compound, symmetry, case, method, remark, result
m-HfO2, -, "P on the O site, 4-fold Hf-coordinated O site, mean distance 2.20 Å, total magnetic moment 0 μB for q = +5 and 1 μB for q = +4, metastable configuration for q = +5", DD-r²SCAN, it has rearranged away from the named sites; one charge is never the lowest (negative U); an unsure charge correction; the host also self-traps holes; such values missed their lab check, vertical emission energy if radiative (hole capture at charge +4) 0.42 eV; vertical photoionization energy (hole release from charge +5) 5.08 eV
Ta2N, "P-31m, No. 162", "Ni on the N site, most stable of the symmetry-inequivalent sites, chemical-potential limits from the pure elements or the onset of spontaneous vacancies, other compounds neglected", PBEsol on r²SCAN geometries, not checked against measurements, "solution energy (Ta-rich, Ni from bulk Ni) 2.47 eV; solution energy (N-rich, Ni from bulk Ni) 5.64 eV"
bare Ru(0001) versus amorphous HfO2 with 6.7 OH per nm², -, "initial uptake of HfI4 after the inhibitor butanal (100 Pa; a layer with a one-molecule gap in each cell wherever it stays), precursor at 10 Pa", transition-state theory on r²SCAN+rVV10 (no better than guessing on published processes), "this method missed its lab check on sticking probabilities; first steps on ideal surfaces, not a film's selectivity; one patch of a glass that a learned potential made; this approach missed its lab check on selectivity; uptake on HfO2 is rough; uptake on Ru(0001) may be too high", log10 of the uptake rate on Ru(0001) over that on HfO2 (150 °C) 0.0; log10 of the uptake rate on Ru(0001) over that on HfO2 (250 °C) 0.0; log10 of the uptake rate on Ru(0001) over that on HfO2 (350 °C) 0.0
Hf in place of Zr at the 180° domain wall on (010) in polar orthorhombic (Pca21) Hf0.5Zr0.5O2, -, "with the tetragonal pattern kept and the polar layers in register, cations ordered in planes that alternate along c, charge 0, defect at (0.5, 0, 0.5) of the non-polar parent's cell, one defect per 53 Å² of wall", r²SCAN+rVV10, not checked against measurements, binding energy to the wall (positive if they attract) 0.001 eV; size of its energy difference between the two domains 0.000 eV